Calculated properties

Task: estimate the r²SCAN+D3(BJ)-ATM result for Se substituting for S in Sc2S in P63mc (1 in 8).
Answer: energy of substitution 0.94 eV

Task: estimate the optB88-vdW result for a selenium substitutional on sulfur (Se(S)) in TiS2 in #141 (1-in-32 replacement) (remark: doubtful: it includes the strain energy of another functional's geometry).
Answer: energy of substitution 0.55 eV

Task: estimate the HSE06 hybrid DFT result for a phosphorus substitutional on oxygen (P(O)) (next to 3 Sn) in Mn2Sn3O8 in #12 (1-in-16 replacement) (remark: doubtful: it includes the strain energy of another functional's geometry).
Answer: energy of substitution 5.02 eV

Task: estimate the DFT (PBEsol) result for an indium substitutional on tin (In(Sn)) (site 1 of 2) in Ni8AgCu4Sn3 in #47 (1-in-6 replacement).
Answer: energy of substitution 0.36 eV